Q: What does r2SCAN give for monoclinic MgPtAg (C2/m, monoclinic)?
A: The E_form is -0.50 eV per atom.

Task: estimate the r2SCAN+rVV10 result for orthorhombic Sr3ScAs3 (Pnma, orthorhombic).
Answer: G 24.6 GPa, Young's modulus E 62.1 GPa, Poisson's ratio 0.26, mass per unit volume 4.29 g/cc, incompressibility K 42.8 GPa and universal anisotropy factor AU 0.23

Q: What does r2SCAN+rVV10 give for monoclinic NiCoP2S6 (C2, monoclinic)?
A: The conduction-band mass along the layers is 29 m0, the DOS effective mass md* of the conduction band is 12 m0, the effective density of states in the conduction band at 300 K is 1e+21 cm⁻³, the gap to the next-higher conduction band in the same spin channel is 0.38 eV, the effective mass of holes is 2.8 m0 and the in-plane effective mass of holes is 2.2 m0.

Q: What does r2SCAN shifted to the HSE06 gap + spin-orbit coupling give for NaBiWO4(SO4) (I-4)?
A: The photon energy hν at the 1 per micron onset of direct absorption is 4.35 eV, the calculated blueshift of the absorption onset from the bandgap is 0.12 eV, the photon energy hν at the 10 per micron onset of direct absorption is 4.41 eV, the α at 589 nm (direct transitions only) is 0.00 per μm and the photovoltaic efficiency limit of a 0.5 μm film from direct optical transitions is 0.0 %.

Q: What does r2SCAN + spin-orbit coupling give for rhombohedral Cs2K2CdSb2 (R-3m, rhombohedral)?
A: The spin splitting ΔEVB is 0.00 meV, the k-linear spin-splitting coefficient of the valence band is 0.00 eV Å, the conduction band spin-splitting energy is 0.00 meV and the linear spin-splitting coefficient of the conduction band is 0.00 eV Å.

Task: estimate the r2SCAN+rVV10 result for monoclinic C2H10Ce2F10N2 (C2/c, monoclinic).
Answer: mean atomic volume 9.2 Å³ per atom

Q: What does r2SCAN give for monoclinic YZrNbN3 (P2_1/m, monoclinic)?
A: The average interband ε₂ between 800 and 2500 nm is 17.

Task: estimate the r2SCAN result for hexagonal RaTcH9 (P6_3/mmc, hexagonal).
Answer: me* in the ab plane 2.2 m0 and electron effective mass me* along the c direction 0.67 m0